Calculated properties

Task: estimate the LDA result for CrGa4 (space group C2/m) ((001) biaxial strain, ε = -1%).
Answer: total magnetic moment per atom 0.00 μB/atom

Task: estimate the GGA-PBE result for CrTiZrN3 (space group Imm2) ((001) biaxial strain, ε = -1%).
Answer: total magnetic moment per atom 0.36 μB/atom

Task: estimate the optB88-vdW result for Fe2IrNi5 (space group I4/mmm) (at 8 GPa).
Answer: total magnetic moment per atom 1.15 μB/atom

Task: estimate the GGA-PBEsol result for Ca3Mn2O7 (space group Cmcm).
Answer: total magnetic moment per atom 0.50 μB/atom